tetragonal SrHgSnS4 in I-4 by r2SCAN -> mass density 4.79 g/cm^3, formation energy with respect to competing phases 37 meV per atom, E_coh 3.44 eV atom⁻¹ [measured: SrHgSnS4 (orthorhombic): density 4.966 g/cm³ (calculated from X-ray cell)]
cadmium-doped GaSb with a dopant concentration of 10^18.93 cm⁻³, grown at 520 °C and anion share 0.5 by VASP (PBEsol with hybrid band edges) (remark: in holes, at the solubility limit) -> log₁₀(doping limit/cm⁻³) 19.47
GaN: GaN with 1 C, 1 Mg and 1 H added, and 1 Ga and 2 N removed, structure 55bd2a by our DFT code (PBEsol) -> energy referenced to the starting point -1.23 eV
trigonal AgTi2TaS6 in P3m1 by r²SCAN+rVV10 -> average volume per atom 19.0 Å³ per atom
PuAs in Fm-3m by r2SCAN -> maximum local magnetic moment 4.81 Bohr magnetons, net magnetization 0.00 T, absolute spin polarisation at the Fermi level 0.0 %, energy of the lowest non-ferromagnetic order relative to the ferromagnetic state -21 meV per magnetic atom [measured: ordered moment 0.58 μB (for Pu), saturation moment per atom 0.175 μB (NaCl type, extrapolated to 0 K)]
4H polytype of SiC containing 10^20.24 Al dopant atoms/cm³ after 1700 °C growth in a 10^−1 bar hydrogen ambient with anion share 1 followed by annealing at 1200 °C by our DFT code (r²SCAN) (remark: hydrogen from H2 or its compound with the anion, whichever gives it the lower chemical potential) -> log₁₀ of the free-hole density n_h in cm⁻³ 19.87, log10 of the compensating charge density in e/cm³ 15.79, supersaturation in energy terms 0.0556 eV
GaSb (Ge knock-on, strain +2%) by VASP (LDA) -> E_a (return) 0.461 eV, relaxation volume of the pair -4.72 Å3
ClV⁺ in strained 3C-SiC (ε = (+2, 0, −2)%) by ΔSCF r²SCAN with transition dipole from the orbitals -> radiative lifetime 203 ns
lithium-doped Cu2O with a dopant concentration of 10^18 cm⁻³, annealed at 400 °C after growth at 600 °C, an anion share of 0.2 and a hydrogen partial pressure of 10^−2 bar by our DFT code (r²SCAN) (remark: hydrogen from H2 or its compound with the anion, whichever gives it the lower chemical potential) -> acceptor level above the valence band maximum 0.145 eV, log10 of the compensating charge density in e/cm³ 13.69
(001) orthorhombic La2NiSb surface in Pnma by r2SCAN -> specific surface energy 0.83 J/m^2
HCC–Si(NH)–O–Si–OCH3 dimer configuration under an applied strain of −1% by PBE -> destabilisation due to strain and steric congestion 1.00 eV per dimer, electron removal energy 3.40 eV
AlSb, doped with 10^18 cm⁻³ Ge, grown at 800 °C with anion share 0.5 by VASP (PBEsol with hybrid band edges) -> log₁₀ of the free-hole density n_h in cm⁻³ 17.89, log10 of the solubility limit in cm⁻³ 19.93, supersaturation in energy terms -0.545 eV
Si:B (1 B added, 4 Si removed, charge −2, geometry 580747) by our DFT code (PBEsol) -> energy referenced to the starting point -1.60 eV
cubic AcPtP in P2_13 by r2SCAN -> mass density 10.92 g/cm^3, formation energy with respect to competing phases 98 meV per atom, E_coh 5.59 eV atom⁻¹
delafossite-type copper tantalum nitride by r2SCAN -> mass density 9.15 g/cm^3, formation energy with respect to competing phases 149 meV per atom, E_coh 6.06 eV atom⁻¹
orthorhombic GaVO4 (gallium vanadate) in Cmcm by r²SCAN+rVV10 -> formation energy with respect to competing phases -21 meV per atom
lone Nb in HfO2 at Δμ(O) = −1 eV by our DFT code (r²SCAN, Freysoldt) -> binding energy E_b 0.000 eV
(0001) hexagonal ScAuSi surface in P-6m2, alternate slab termination by PBE -> vacuum work function 2.54 eV
(100) monoclinic BiRhTe surface in P2_1/c by r²SCAN+rVV10 -> vacuum work function 4.85 eV
rhombohedral Th3WN6 in R-3m by r2SCAN -> mass density 10.49 g/cm^3, formation energy with respect to competing phases 662 meV per atom, E_coh 6.45 eV atom⁻¹, D(E_F) 0.45 per eV per atom
orthorhombic RhCu2Be2 in Cmmm by r2SCAN -> total magnetic moment per atom 0.00 μB/atom
F|Si2Ge2|H at −2.6% strain with 15×10¹² electrons per cm² by our DFT code (LDA, rigid bands) -> band gap change due to the Stark effect -112 meV
GdCu5 in F-43m by r2SCAN -> mass density 9.19 g/cm^3, formation energy with respect to competing phases 26 meV per atom, E_coh 4.06 eV atom⁻¹, D(E_F) 0.43 per eV per atom
ZrZnPN in P3m1 by HSE06+D3 -> theoretical smallest valence-to-conduction band separation at the same k-point 1.57 eV, mass density 5.54 g/cm^3, formation energy with respect to competing phases 193 meV per atom
gold on a film of 3 BeTe atomic layers on (110)-oriented GaAs by PBEsol -> midgap state density (log10) 13.55 per eV and cm², interface separation work (W_sep) 1.42 J/m^2
orthorhombic TaNiAs in Pnma by r2SCAN -> total magnetic moment per atom 0.00 μB/atom
monoclinic BaSe2 (barium diselenide) in C2/c by HSE06 -> theoretical bandgap energy 1.64 eV
C impurity in Al14Ga31In3N48 strained by −0.8% by HSE (32% exact exchange) -> ΔE vs. unstrained binaries 47 meV per cation
tetragonal LaOCl in P4/nmm by DD-r²SCANH with spin-orbit coupling -> theoretical bandgap energy 6.67 eV
tetragonal ordered In0.5Al0.5I2 in I-42m by HSE06+D3 -> theoretical bandgap energy 3.26 eV
orthorhombic K2CdO2 in Pbcn by r2SCAN -> total magnetic moment per atom 0.00 μB/atom
tetragonal Ac2Ru in I4/mcm by PBE -> average volume per atom 31.5 Å³ per atom